Computed values

Crystal & Space group & System & Method & Result \\
\hline
Co₀.₇₅Mn₀.₂₅B & Pnma, orthorhombic & random mixed crystal & r2SCAN & mean sizes of spin moments in atomic spheres (Co) 0.37 μB; mean sizes of spin moments in atomic spheres (Mn) 2.10 μB \\
Sc₀.₃₇₅Gd₀.₆₂₅AlO₃ & Pnma, orthorhombic & random mixed crystal & r2SCAN & mean sizes of spin moments in atomic spheres (Gd) 6.84 μB \\
Zn0.633Cr0.367Te & F-43m & random alloy & r²SCAN+rVV10 & mean sizes of spin moments in atomic spheres (Cr) 3.66 μB; mean sizes of spin moments in atomic spheres (Te) 0.07 μB \\
Ba₂YRu₀.₂₅Ir₀.₇₅O₆ & Fm3̄m, cubic & random mixed crystal & r2SCAN & mean sizes of spin moments in atomic spheres (Ir) 0.79 μB; mean sizes of spin moments in atomic spheres (Ru) 1.55 μB; mean sizes of spin moments in atomic spheres (O) 0.10 μB \\
CaSn₀.₇₅V₀.₂₅O₃ & Pnma, orthorhombic & random mixed crystal & r²SCAN+U & mean sizes of spin moments in atomic spheres (V) 0.79 μB \\
Fe₀.₇₅Mn₀.₂₅CoP & Pnma, orthorhombic & random mixed crystal & r2SCAN & mean sizes of spin moments in atomic spheres (Fe) 2.23 μB; mean sizes of spin moments in atomic spheres (Mn) 3.13 μB; mean sizes of spin moments in atomic spheres (Co) 0.12 μB \\
RhMn₀.₂₅In₀.₇₅ & Pm3̄m, cubic & random mixed crystal & r2SCAN & mean sizes of spin moments in atomic spheres (Rh) 0.07 μB; mean sizes of spin moments in atomic spheres (Mn) 4.12 μB \\
LaV0.25Sc0.75O3 & Pnma & random alloy & r²SCAN+U & mean sizes of spin moments in atomic spheres (V) 1.51 μB \\
Sc₀.₂₅Co₀.₇₅Pt₃ & Pm3̄m, cubic & random mixed crystal & r2SCAN & mean sizes of spin moments in atomic spheres (Co) 2.30 μB; mean sizes of spin moments in atomic spheres (Pt) 0.23 μB \\
YGa₀.₇₆₇Ge₀.₂₃₃ & Cmcm, orthorhombic & random mixed crystal & r2SCAN & mean sizes of spin moments in atomic spheres (Y) 0.12 μB \\
Mn₀.₅Ru₀.₅Si & P2₁3, cubic & random mixed crystal & r2SCAN & mean sizes of spin moments in atomic spheres (Ru) 0.17 μB; mean sizes of spin moments in atomic spheres (Mn) 2.72 μB; mean sizes of spin moments in atomic spheres (Si) 0.07 μB \\
V₀.₅Fe₀.₅Pd₃ & Pm3̄m, cubic & random mixed crystal & r2SCAN & mean sizes of spin moments in atomic spheres (Fe) 3.61 μB; mean sizes of spin moments in atomic spheres (V) 1.50 μB; mean sizes of spin moments in atomic spheres (Pd) 0.12 μB \\